Within PBEsol ΔSCF on r2SCAN+rVV10 geometries, an F atom (bonded to B, and to Hf of the surface; F-B 1.45 Å, F-surface Hf 2.29 Å) of intact adsorbed BF3 on bare monoclinic HfO2(001) (coverage 0.95 per nm²) (remark: its lab check passed, but had no case like this; the surface is metastable, as it has a lower form; partly dissociated, with a bond stretched by over 18%; at best metastable, as a reacted form is lower; a bond of the surface opens) is found to have a F 1s binding energy (referenced to the vacuum level of the adsorbate-free surface, calibrated to one measured line) of 692.15 eV.